Computed values

migration of Pd atoms through the bulk rhodium lattice
functional: RPBE
remark: the same calculation in r2SCAN missed its lab check
energy of the substitutional Pd above the most stable state of Pd there: 0.00 eV
energy of the pair of substitutional Pd and a vacancy on Rh sites above the most stable state of Pd there: 1.60 eV

intergranular diffusion of Pd along the Σ5 (210)[001] symmetrical tilt boundary in fcc Cu
functional: RPBE
remark: the same calculation in r2SCAN missed its lab check
energy of the substitutional Pd above the most stable state of Pd there: 0.00 eV
energy of the pair of substitutional Pd and a vacancy on Cu sites above the most stable state of Pd there: 0.35 eV
energy of the Pd interstitial or interstitialcy above the most stable state of Pd there: 0.21 eV